First-principles data

orthorhombic HgMg3S4 in Cmmm, #65, +1.8% shear deformation between [100] and [010] by HISS => lowest optical phonon frequency at Γ (imaginary shown as negative) 61.42 cm^-1
rhombohedral Zn2Cd3Te5 in R3m, #160 by PET-OMat-S (machine-learned potential) => lowest optical phonon frequency at Γ (imaginary shown as negative) 22.48 cm^-1
AlNbO4 in F-43m by r2SCAN+D3(BJ)-ATM => lowest optical phonon frequency at Γ (imaginary shown as negative) 29.19 cm^-1, relative permittivity εr (electronic contribution, averaged over directions) 2.224, isotropically averaged refractive index n(λ → ∞) 1.491, optical birefringence (extraordinary minus ordinary) 0.000
Ba4As2HBr in R-3m, +3% biaxial strain in the (0001) plane, other dimensions held by r2SCAN+D4 => lowest optical phonon frequency at Γ (imaginary shown as negative) 29.39 cm^-1, relative permittivity εr (electronic contribution, averaged over directions) 5.610, isotropically averaged refractive index n(λ → ∞) 2.369
MgGeAsP in I212121 by PBEsol => lowest optical phonon frequency at Γ (imaginary shown as negative) 79.51 cm^-1
Ti3MoIr2 in Cmmm, -1% biaxial strain in the (001) plane by r2SCAN => lowest optical phonon frequency at Γ (imaginary shown as negative) 111.5 cm^-1
tetragonal Bi2Ca2Sr2S in I4/mmm, #139, uniaxial strain ε = -1.5% along [001] by HSE06 => lowest optical phonon frequency at Γ (imaginary shown as negative) 46.36 cm^-1
tetragonal CuRh2Si2 in P4/mbm, #127 by HSE06 => lowest optical phonon frequency at Γ (imaginary shown as negative) 48.60 cm^-1
Sr2AuP in R3m by PBEsol => lowest optical phonon frequency at Γ (imaginary shown as negative) 60.49 cm^-1, lattice thermal conductivity at room temperature, averaged over x, y and z 1.004 W m-1 K-1, κL perpendicular to c at room temperature 1.083 W m-1 K-1, lattice thermal conductivity (κxx + κyy + κzz)/3 at room temperature with one isotope per element 1.004 W m-1 K-1
monoclinic lutetium disilicate (Lu2Si2O7) in C2/m, #12, under an applied pressure of 16 GPa by PBEsol => lowest optical phonon frequency at Γ (imaginary shown as negative) 85.21 cm^-1, relative permittivity εr (electronic contribution, averaged over directions) 3.434, isotropically averaged refractive index n(λ → ∞) 1.853 [experiment: Lu2Si2O7 (C2/m): refractive index 1.74 (Ce-doped)]
MgCdSeS in Pmm2, -2.25% biaxial strain in the (001) plane, other dimensions held by r2SCAN => lowest optical phonon frequency at Γ (imaginary shown as negative) 44.52 cm^-1
cubic In2MgBa in Fm-3m, #225 by SOGGA11 => lowest optical phonon frequency at Γ (imaginary shown as negative) 52.32 cm^-1
cubic MoW2Ta in F-43m, #216 by LDA => lowest optical phonon frequency at Γ (imaginary shown as negative) 173.6 cm^-1
FeCr2S4 in C2/m, -1.6% biaxial strain in the (001) plane by r2SCAN => lowest optical phonon frequency at Γ (imaginary shown as negative) 130.7 cm^-1
ZnHfF6 in R-3 by PBEsol (remark: doubtful: two programs disagree under PBEsol) => lowest optical phonon frequency at Γ (imaginary shown as negative) 27.35 cm^-1
cubic InZn2Lu in Fm-3m, #225 by PET-OMat-S (machine-learned potential) => lowest optical phonon frequency at Γ (imaginary shown as negative) 103.9 cm^-1